Simulation summary

DD-RSH-CAM predicts that Mg_{Al} in Al₃InP₄ (#215) (an ordered alloy) has a distance from the Mg atom to its nearest neighbour, P (charge 0) of 2.47 Å and a displacement of the Mg atom from the lattice site (charge 0) of 0.08 Å.